Calculated properties

Q: What does r²SCAN+U give for BiNi2FeO6 in R3?
A: The dNN(Fe–O) is 1.97 Å, the dNN(Ni–O) is 2.02 Å and the dNN(Bi–O) is 2.08 Å.

Task: estimate the r2SCAN result for Sr2BiCu3O6 in P4/mmm.
Answer: dNN(Cu–O) 1.79 Å, dNN(Bi–O) 2.49 Å and dNN(Sr–O) 2.74 Å

Task: estimate the r2SCAN result for K3Sn(HF2)F6 in C2/c.
Answer: dNN(H–F) 1.13 Å, dNN(Sn–F) 1.97 Å and dNN(K–F) 2.60 Å

Task: estimate the r²SCAN+U result for BiCrO4 in Fddd.
Answer: dNN(Cr–O) 1.70 Å and dNN(Bi–O) 2.40 Å

Task: estimate the r2SCAN result for Hf2NiC in Cmcm.
Answer: dNN(Hf–C) 2.24 Å and Ni–Ni nearest-neighbor distance 2.39 Å

Q: What does r²SCAN+rVV10 give for ordered Cs0.5Rb0.5SbSe2 in C2?
A: The dNN(Sb–Se) is 2.57 Å, the dNN(Cs–Se) is 3.51 Å and the dNN(Rb–Se) is 3.51 Å.

Q: What does r²SCAN+rVV10 give for Fr2KAs in P63/mmc?
A: The dNN(K–As) is 3.41 Å and the Fr–Fr nearest-neighbor distance is 3.92 Å.

Task: estimate the r2SCAN result for PuAuSbH in P4/nmm.
Answer: dNN(Pu–H) 2.46 Å and dNN(Au–Sb) 2.81 Å

Q: What does r2SCAN give for potassium hydrogen disulfate (KHS2O7) in P21/c?
A: The dNN(H–O) is 1.02 Å, the dNN(S–O) is 1.43 Å and the dNN(K–O) is 2.70 Å.

Task: estimate the r²SCAN+rVV10 result for C10H6Br2Cl2CuF2N2 in P21/c.
Answer: dNN(C–H) 1.08 Å, dNN(C–N) 1.33 Å, dNN(C–F) 1.34 Å, dNN(C–Br) 1.89 Å, dNN(Cu–N) 1.98 Å and dNN(Cu–Cl) 2.27 Å

Q: What does r²SCAN+U+rVV10 give for CrOBr2 in Immm?
A: The dNN(Cr–O) is 1.79 Å and the dNN(Cr–Br) is 2.52 Å.

Q: What does r²SCAN+rVV10 give for C13H10Ag3As2NO5 in P-1?
A: The dNN(C–H) is 1.08 Å, the dNN(C–N) is 1.16 Å, the C–C nearest-neighbor distance is 1.39 Å, the dNN(As–O) is 1.66 Å, the dNN(Ag–C) is 2.01 Å and the dNN(Ag–N) is 2.09 Å.

Q: What does r2SCAN give for YSc2Ag in Immm?
A: The dNN(Sc–Ag) is 2.93 Å and the dNN(Y–Ag) is 3.11 Å.

Task: estimate the r²SCAN+U result for ordered Sr0.5Ca2.5Mn2GaO8 in Pm.
Answer: dNN(Ga–O) 1.82 Å, dNN(Mn–O) 1.91 Å, dNN(Ca–O) 2.29 Å and dNN(Sr–O) 2.49 Å

Task: estimate the r²SCAN+U result for cobalt aluminate (CoAl2O4) in Fd-3m.
Answer: dNN(Al–O) 1.92 Å and dNN(Co–O) 1.96 Å

Q: What does r2SCAN give for NaLiMgSe2 in P3m1?
A: The dNN(Li–Se) is 2.52 Å, the dNN(Mg–Se) is 2.53 Å and the dNN(Na–Se) is 2.97 Å.

Task: estimate the r2SCAN result for SrNp2F11 in Ibam.
Answer: dNN(Np–F) 2.11 Å and dNN(Sr–F) 2.51 Å

Task: estimate the r2SCAN result for Pd5GaSi in P4/mmm.
Answer: dNN(Pd–Si) 2.43 Å, dNN(Pd–Ga) 2.76 Å and Pd–Pd nearest-neighbor distance 2.76 Å

Q: What does r2SCAN give for BaPdPu2S4 in Cmcm?
A: The dNN(Pd–S) is 2.46 Å, the dNN(Pu–S) is 2.77 Å and the dNN(Ba–S) is 3.07 Å.

Task: estimate the r2SCAN result for CaRh5As2 in Immm.
Answer: dNN(Rh–As) 2.36 Å and dNN(Ca–As) 3.11 Å

Q: What does r2SCAN give for lanthanum monogermanide (LaGe) in Cmcm?
A: The Ge–Ge nearest-neighbor distance is 2.62 Å and the dNN(La–Ge) is 3.17 Å.

Task: estimate the r2SCAN result for LaZn3 in R-3m.
Answer: Zn–Zn nearest-neighbor distance 2.61 Å and dNN(La–Zn) 3.19 Å

Q: What does r2SCAN give for Sr3Mg4Au4 in Immm?
A: The dNN(Mg–Au) is 2.79 Å and the dNN(Sr–Au) is 3.25 Å.

Task: estimate the r²SCAN+U result for Li2MnWO6 in R3.
Answer: dNN(Mn–O) 1.85 Å, dNN(W–O) 1.87 Å and dNN(Li–O) 1.98 Å